DFT results

We ran HSEsol on VBAsO (P4/nmm, #129) and found that its maximum site-projected spin moment is 2.328 μB.